First-principles data

Compound	Case	Functional	Remark	Change in the ideal tensile strength from the clean boundary's [%]
substitutional antimony impurity at the Σ5 (310)[001] symmetric tilt grain boundary in face-centered cubic copper	one Sb atom per 0.20 nm² of boundary, pulled along its normal at 0 K with the lateral lattice held, 40-site bicrystal 3.6 Å across at its narrowest with boundaries 12 Å apart	r²SCAN	not checked against measurements	-26.2